Crystal, System, Functional, Remark, aa component of the electronic dielectric tensor, bb component of the electronic dielectric tensor, Optical permittivity ε∞ along c
TiO₂ crystallized in the anatase phase, "-1% biaxially strained (101) film, C2/m structure, axes as in the parent anatase cell", DFT (PBEsol), the same calculation in PBEsol on the r2SCAN+rVV10 structure missed its lab check, 6.75, 6.95, 6.24